Simulation summary

crystal  case  functional  remark  result
gaseous CHI3  name: triiodomethane  G0W0@ωB97X-D3(BJ)//ωB97X-D3(BJ)  not checked against measurements  binding energy of occupied level 8 (counted from the highest, with levels of like energy grouped) 21.6 eV; binding energy of occupied level 9 (counted from the highest, with levels of like energy grouped) 24.9 eV
gaseous GaCl2(NMe2)  name: dichloro(dimethylamido)gallium  G0W0@ωB97X-D3(BJ)//ωB97X-D3(BJ)  not checked against measurements  binding energy of occupied level 8 (counted from the highest, with levels of like energy grouped) 14.3 eV; binding energy of occupied level 9 (counted from the highest, with levels of like energy grouped) 15.0 eV; binding energy of occupied level 10 (counted from the highest, with levels of like energy grouped) 15.6 eV; binding energy of occupied level 11 (counted from the highest, with levels of like energy grouped) 15.9 eV; binding energy of occupied level 12 (counted from the highest, with levels of like energy grouped) 16.9 eV; binding energy of occupied level 13 (counted from the highest, with levels of like energy grouped) 20.6 eV
gaseous GaMe2(OCH2CF3)  name: dimethyl(2,2,2-trifluoroethoxo)gallium  G0W0@ωB97X-D3(BJ)//ωB97X-D3(BJ)  not checked against measurements  binding energy of occupied level 8 (counted from the highest, with levels of like energy grouped) 15.1 eV; binding energy of occupied level 9 (counted from the highest, with levels of like energy grouped) 15.2 eV; binding energy of occupied level 10 (counted from the highest, with levels of like energy grouped) 15.5 eV; binding energy of occupied level 11 (counted from the highest, with levels of like energy grouped) 15.9 eV; binding energy of occupied level 12 (counted from the highest, with levels of like energy grouped) 16.6 eV; binding energy of occupied level 13 (counted from the highest, with levels of like energy grouped) 16.8 eV
gaseous c-C4H8  name: cyclobutane  G0W0@ωB97X-D3(BJ)//ωB97X-D3(BJ)  not checked against measurements  binding energy of occupied level 8 (counted from the highest, with levels of like energy grouped) 21.5 eV; binding energy of occupied level 9 (counted from the highest, with levels of like energy grouped) 26.3 eV